First-principles data

* SnZrSe2S2 in P-4, pressure: 4.5 GPa: r2SCAN (remark: doubtful) direction-averaged hole mass m_h (harmonic mean) 0.960 m_0
* Cr2TaMoC4 in Pmm2, -0.75% uniaxial strain along [010]: PBEsol D(E) averaged from about 0.2 eV below to about 0.2 eV above E_F 0.471 states/eV per atom, strain energy E_s 1.342 meV/atom, uniaxial stress σ (positive in tension) -5.667 GPa